Calculated properties

When NiPt2Co (P4/mmm) is calculated with r2SCAN meta-GGA, the volume is 13.3 Å³ per atom.

We ran r2SCAN meta-GGA on CaCuPtSi2 (I-4m2) ((001) plane strained biaxially by +1.2%) and found that its volume is 17.0 Å³ per atom.